Within detailed balance with unit sticking on rev-vdW-DF2, HBr adsorbed on the (110) facet of tetragonal-phase MoSi$_{2}$ terminated by molybdenum and silicon (remark: this method missed its lab check on binding energies) is found to have a log10(k$_{des}$/s⁻¹) at 200 °C of 8.6, a log10(k$_{des}$/s⁻¹) at 300 °C of 9.6 and a log10(k$_{des}$/s⁻¹) at 400 °C of 10.2. Within detailed balance with unit sticking on RPBE//rev-vdW-DF2, EtCpH adsorbed on Al-terminated Ni2Al3(10-11) (EtCpH: 1-ethylcyclopentadiene) (remark: the same calculation in rev-vdW-DF2 missed its lab check on binding energies) is found to have a log10(k$_{des}$/s⁻¹) at 200 °C of 11.3, a log10(k$_{des}$/s⁻¹) at 300 °C of 12.6 and a log10(k$_{des}$/s⁻¹) at 400 °C of 13.5. atomic Br adsorbed on Sc/Si-terminated ScSi(010) (axes c < a < b) was studied in detailed balance with unit sticking on RPBE//rev-vdW-DF2 (remark: the same calculation in rev-vdW-DF2 missed its lab check on binding energies), where its log10(k$_{des}$/s⁻¹) at 200 °C equals -28.1, its log10(k$_{des}$/s⁻¹) at 300 °C equals -20.8 and its log10(k$_{des}$/s⁻¹) at 400 °C equals -15.7. Within detailed balance with unit sticking on r2SCAN+rVV10//rev-vdW-DF2, Ni(PF$_{3}$)$_{4}$ adspecies on the Si termination of NiSi$_{2}$(111) (remark: the same calculation in rev-vdW-DF2 missed its lab check on binding energies) is found to have a log10(k$_{des}$/s⁻¹) at 200 °C of 11.6, a log10(k$_{des}$/s⁻¹) at 300 °C of 12.4 and a log10(k$_{des}$/s⁻¹) at 400 °C of 13.0. Within detailed balance with unit sticking on optB88-vdW//rev-vdW-DF2, Al[CH3C(NCH3)2]Cl$_{2}$ adsorbed at the Al-terminated (100) facet of RuAl (Me-amd: N,N'-dimethylacetamidinate) (remark: the same calculation in rev-vdW-DF2 missed its lab check on binding energies) is found to have a log10(k$_{des}$/s⁻¹) at 300 °C of -0.9 and a log10(k$_{des}$/s⁻¹) at 400 °C of 2.1. Within detailed balance with unit sticking on rev-vdW-DF2, IrO$_{2}$* on Ir(100) (remark: this method missed its lab check on binding energies) is found to have a log10(k$_{des}$/s⁻¹) at 200 °C of -34.2, a log10(k$_{des}$/s⁻¹) at 300 °C of -25.2 and a log10(k$_{des}$/s⁻¹) at 400 °C of -18.8. Within detailed balance with unit sticking on r2SCAN+rVV10//rev-vdW-DF2, Rh(C2H4)2Cp adsorbed on Rh(100) (remark: the same calculation in rev-vdW-DF2 missed its lab check on binding energies; an adsorbate's ring lies on the surface, and has nearly left its metal; some starts fell apart, so it may be short-lived) is found to have a log10(k$_{des}$/s⁻¹) at 200 °C of -26.1, a log10(k$_{des}$/s⁻¹) at 300 °C of -18.4 and a log10(k$_{des}$/s⁻¹) at 400 °C of -13.0. Within detailed balance with unit sticking on rev-vdW-DF2, C2H4 adsorbed on Hf/N-terminated HfN(100) (remark: this method missed its lab check on binding energies) is found to have a log10(k$_{des}$/s⁻¹) at 200 °C of 5.9, a log10(k$_{des}$/s⁻¹) at 300 °C of 7.7 and a log10(k$_{des}$/s⁻¹) at 400 °C of 8.9.